Computed values

AlCo₂Si₂ (P-3m1) by r2SCAN meta-GGA => lattice constant a 3.893 Å, lattice constant c 4.583 Å, density 5.548 g/cm³, mean distance to the nearest neighbour 2.271 Å
Al₇Co₂Mn₂ (C2/m), biaxially strained by +2% in the (001) plane by mBEEF => net magnetic moment 0.61 μB per atom
AgAu₃ (I4/mmm) by SevenNet-0 (machine-learned potential) => volume 18.1 Å³ per atom
Sb2B2P3As (P3m1) by DFT (PBEsol) => bulk modulus 74 GPa
CuPt₅ (Cmmm) by DFT (PBEsol) => volume 14.5 Å³ per atom
molybdenum(VI) oxide (Cc) by r2SCAN meta-GGA => onset of strong absorption (10 per μm) 3.456 eV, reflectance at 589 nm 21.04 %, refractive index at 589 nm 2.695, extinction coefficient at 589 nm 0.000, refractive index at 193 nm 1.070, extinction coefficient at 193 nm 1.214 [measured: MoO3 (Pnma): refractive index = 2.3]
NiPt₂ (P-3m1) by SOGGA11 => formation energy -0.10 eV per atom
cubic perovskite silver tantalate by HSE06 hybrid DFT => bulk modulus 227 GPa
Co2N (Pbcn) by SevenNet-l3i5 (machine-learned potential) => shear modulus (Hill average) 38.77 GPa, Young's modulus (Hill average) 110.1 GPa, Poisson's ratio (Hill average) 0.420, longitudinal speed of sound in a polycrystal 5.935 km/s, transverse speed of sound in a polycrystal 2.208 km/s, elastic Debye temperature 356.3 K
Zn₆STeSe₄ (C2/m) by PET-MAD-S 1.6 (machine-learned potential) => volume 19.2 Å³ per atom
RuTi₂PbO₆ (Fm-3m), at p = 8 GPa by r2SCAN meta-GGA => theoretical band gap 0.00 eV
Na₂Ge₂Se₅ (P2₁/c) by HSE06 hybrid DFT => density 3.604 g/cm³, mean distance to the nearest neighbour 2.472 Å, lattice constant a 9.713 Å, lattice constant b 9.808 Å, lattice constant c 22.69 Å, β of the conventional cell 92.09 ° [measured: Na2Ge2Se5 (orthorhombic, first modification): density = 4 g/cm³ (experimental density)]
Pt5CuP (P4/mmm), -2.4% uniaxial strain along [100] by LAK => density of states within about 0.2 eV of the Fermi level 0.682 states/eV per atom
Cu₂PdSi (P4/mmm) by r2SCAN meta-GGA => density 8.647 g/cm³, mean distance to the nearest neighbour 2.567 Å, lattice constant a 3.630 Å, lattice constant c 3.813 Å, shortest distance from Pd to another atom 2.567 Å
TiWO₄ (I4₁md), biaxially strained by +0.8% in the (001) plane by DFT (PBEsol) => energy relative to the unstrained cell 1.613 meV/atom, mean in-plane stress, positive in tension 3.056 GPa
Ag₄CaSrGe₂S₈ (P222) by MN15 => theoretical band gap 3.04 eV